Simulation summary

Li7TaO6 (R3), -2.4% uniaxial strain along [0001]; r²SCAN50+SOC; calculated smallest direct gap 9.734 eV